formula, case, method, dTS(O–H) of the bond cleaved in the reaction [Å], lower bound on the magnitude of the imaginary vibrational frequency at the transition state [cm^-1]
bare ruthenium(0001), "reaction nPrCOOH → C4H7O2* + H* (by O-H scission; nPrCOOH = butanoic acid), lateral cell area: 1.01 nm²", r2SCAN+rVV10, 1.30, 1115